crystal; symmetry; theory; result
Ba2Pd6AuSb; C2/m, no. 12; r²SCAN; "Au NQCC (absolute value) 551 MHz; highest nuclear quadrupole resonance frequency of gold 278 MHz"
RbAu2SbSe4; I222; r2SCAN+rVV10; "Au NQCC (absolute value) 559 MHz; highest nuclear quadrupole resonance frequency of gold 282 MHz"
Zr2IrIn; P4/mmm, no. 123; r²SCAN; "Ir NQCC (absolute value) 285 MHz; highest nuclear quadrupole resonance frequency of iridium 142 MHz"
NiAu2F8; C2, no. 5; r2SCAN+U+rVV10; "Au NQCC (absolute value) 376 MHz; highest nuclear quadrupole resonance frequency of gold 190 MHz"
BaAuSn2; Cmcm, no. 63; r²SCAN; "Au NQCC (absolute value) 104 MHz; highest nuclear quadrupole resonance frequency of gold 57.4 MHz"
Cr2IrB2; Immm, no. 71; r²SCAN; "Ir NQCC (absolute value) 338 MHz; highest nuclear quadrupole resonance frequency of iridium 183 MHz; asymmetry parameter of the electric field gradient at B 0.10"
NbFeRuIr; Pmmm; r²SCAN; "Ir NQCC (absolute value) 311 MHz; highest nuclear quadrupole resonance frequency of iridium 158 MHz"
Cu2HgO4; I41/a, no. 88; r²SCAN; "Hg NQCC (absolute value) 25.3 MHz; highest nuclear quadrupole resonance frequency of mercury 12.6 MHz"
ScIr4Sn6; I-42m; r²SCAN; "Ir NQCC (absolute value) 86.5 MHz; highest nuclear quadrupole resonance frequency of iridium 47.1 MHz"
CaAuZn4; Cmcm, no. 63; r²SCAN; "Au NQCC (absolute value) 168 MHz; highest nuclear quadrupole resonance frequency of gold 93.2 MHz"
Rb2HgPb; Cmcm; r²SCAN; "Hg NQCC (absolute value) 510 MHz; highest nuclear quadrupole resonance frequency of mercury 260 MHz"
KAuCl2; R-3m; r2SCAN+rVV10; "Au NQCC (absolute value) 501 MHz; highest nuclear quadrupole resonance frequency of gold 251 MHz"
Sc2IrIn; P4/mmm, no. 123; r²SCAN; "Ir NQCC (absolute value) 159 MHz; highest nuclear quadrupole resonance frequency of iridium 79.5 MHz"
SrAuGe3; I4mm, no. 107; r²SCAN; "Au NQCC (absolute value) 85.0 MHz; highest nuclear quadrupole resonance frequency of gold 42.5 MHz"
NiAuO2; P63/mmc, no. 194; r2SCAN+U; "Au NQCC (absolute value) 361 MHz; highest nuclear quadrupole resonance frequency of gold 181 MHz"
La2AuSb4; P-4m2, no. 115; r2SCAN+rVV10; "Au NQCC (absolute value) 83.1 MHz; highest nuclear quadrupole resonance frequency of gold 41.6 MHz"
MgIrGa; I4mm; r²SCAN; "Ir NQCC (absolute value) 310 MHz; highest nuclear quadrupole resonance frequency of iridium 155 MHz"
LaY2Mg; P4mm, no. 99; r²SCAN; "Mg NQCC (absolute value) 0.588 MHz; highest nuclear quadrupole resonance frequency of magnesium 0.172 MHz"
ScIrIn2; Cmcm, no. 63; r²SCAN; "Ir NQCC (absolute value) 261 MHz; highest nuclear quadrupole resonance frequency of iridium 145 MHz"
TiAu2Zn6; C2/m, no. 12; r²SCAN; "Au NQCC (absolute value) 231 MHz; highest nuclear quadrupole resonance frequency of gold 116 MHz"
Mn6CoIr; Amm2; r²SCAN; "Ir NQCC (absolute value) 188 MHz; highest nuclear quadrupole resonance frequency of iridium 94.1 MHz"
CsAuI4; C2/c, no. 15; r2SCAN+rVV10; "Au NQCC (absolute value) 146 MHz; highest nuclear quadrupole resonance frequency of gold 74.3 MHz"
BaMgAu4Zn2; R-3m; r²SCAN; "Mg NQCC (absolute value) 0.193 MHz; highest nuclear quadrupole resonance frequency of magnesium 0.058 MHz"
BaIr2F12; P-1, no. 2; r2SCAN+rVV10; "Ir NQCC (absolute value) 816 MHz; highest nuclear quadrupole resonance frequency of iridium 408 MHz"
CoRh6Ir; P4/mmm, no. 123; r²SCAN; "Ir NQCC (absolute value) 54.1 MHz; highest nuclear quadrupole resonance frequency of iridium 27.0 MHz"
Cs2AuIF8; Immm, no. 71; r²SCAN; "Au NQCC (absolute value) 230 MHz; highest nuclear quadrupole resonance frequency of gold 116 MHz"
NiIr; P4/mmm; r²SCAN; "Ir NQCC (absolute value) 139 MHz; highest nuclear quadrupole resonance frequency of iridium 69.7 MHz"
Ba2AuIn7; P-4m2, no. 115; r²SCAN; "Au NQCC (absolute value) 122 MHz; highest nuclear quadrupole resonance frequency of gold 61.0 MHz"
Mg2VAu8; C2/m; r²SCAN; "V NQCC (absolute value) 1.77 MHz; highest nuclear quadrupole resonance frequency of vanadium 0.366 MHz"
Mg2MoPt9; P4/mmm; r²SCAN; "Mo NQCC (absolute value) 0.460 MHz; highest nuclear quadrupole resonance frequency of molybdenum 0.138 MHz"
SrAuAl; P-6m2, no. 187; r²SCAN; "Au NQCC (absolute value) 459 MHz; highest nuclear quadrupole resonance frequency of gold 230 MHz"
Ca2Pd3AuSn4; P-4m2; r²SCAN; "Au NQCC (absolute value) 43.4 MHz; highest nuclear quadrupole resonance frequency of gold 21.7 MHz"